compound, space group, functional, remark, highest optical phonon frequency at Γ [cm-1]
Al₂CTe, I-42d, PBEsol, without LO-TO splitting, 720
ordered BaS₀.₂₅Se₀.₇₅, P4/mmm, LDA, without LO-TO splitting, 197